Within r2SCAN, a neutral Ir-on-Zr antisite in ZrTaIr2 (space group P4/mmm) (32-atom cell) is found to have a density of states within about 0.4 eV of the Fermi level of 0.712 states/eV per atom.
Fe$_{\mathrm{Co}}$ in LaCoN$_{3}$ (space group #12) (12.5% Fe) was studied in r2SCAN (remark: doubtful), where its net spin moment of the cell equals 1 μB and its largest spin moment on one atom equals 1.654 μB.
Within HSE06, Fe$_{2}$AsPSe$_{2}$ (space group #4) is found to have a hole mass (harmonic mean over directions) of 0.975 m_e and an energy of mixing from FePSe and FeAsSe in the P21/c structure of 11.69 meV/atom.
Within r²SCAN+rVV10, a two-dimensional structure of MnCr$_{2}$O$_{8}$ (space group #147) (1 layer) is found to have a largest spin moment on one atom of 2.521 μB.
A slab cut parallel to the (010) plane of MoRuNi (about 8 Å thick (on the ordered crystal's own axes), with Ir for the outermost Ni) was studied in HISS, where its work function equals 5.24 eV.
Within r²SCAN+D3(BJ), Te2As2Se (space group R-3m) is found to have a formation energy of -0.04 eV/atom.
Within r2SCAN, the CaLaNi$_{4}$Ge$_{2}$(11-20) surface (space group #187) (10.2 Å film) is found to have a density of states within about 0.2 eV of the Fermi level of 0.646 states/eV per atom.
Yb$_{2}$O$_{2}$S (space group #164) was studied in r2SCAN, where its density of states within about 0.4 eV of the Fermi level equals 3.730 states/eV per atom.
the TiCo$_{2}$NiSi$_{2}$(100) surface (space group #31) (3.6 Å film) was studied in r2SCAN, where its electron affinity equals 3.82 eV.
A neutral N vacancy (next to 3 Al) in In3Al3N4As2 (space group Cm) (36-atom cell, from the pure elements) was studied in r²SCAN+D4, where its formation energy equals 0.75 eV.
Within LDA, Ga$_{\mathrm{In}}$ (site 3 of 4) in In$_{4}$Sn$_{3}$O$_{12}$ (space group #1) (1 in 8) (remark: doubtful: it includes the strain energy of another functional's geometry) is found to have a substitution energy of -0.36 eV.
A neutral Ir vacancy in V6IrAl (space group Pm-3) (32-atom cell, from the pure elements) was studied in mBEEF, where its formation energy equals 5.70 eV.